DFT results

Crystal	Symmetry	Case	Functional	DOS near EF (about ±0.4 eV) [states/eV per atom]
tetragonal HfAuAg	I4mm	neutral vacant Hf site, 27-atom supercell	r2SCAN meta-GGA	0.366